First-principles data

MnNi$_4$As$_2$ (manganese nickel arsenide) (P-42$_1$m, No. 113) by DFT (r2SCAN) -> largest atom-resolved magnetic moment 4.09 μB, μ$_{0M}$ 0.00 T, modulus of the electron spin polarization P(E$_F$) 0.0 %, E(lowest non-FM order) − E(FM) -12 meV per magnetic atom
TiN: the TiN(001) surface with 2 Al added and 1 N removed, structure 3495b5 by PBEsol -> energy relative to the starting structure -0.04 eV
AgLaOS (P4/nmm, No. 129) by r2SCAN+rVV10 -> density ρ 6.62 g/cm^3, energy above the lowest-energy combination of other phases -28 meV per atom, energy of cohesion 5.59 eV atom⁻¹ [observed: density = 6.3 g/cm³ (directly measured, not from X-ray cell, measured density)]
HfO2: monoclinic HfO2 with 1 O and 1 H added, in charge state +1, structure 958f29 by PBEsol -> energy relative to the starting structure 0.28 eV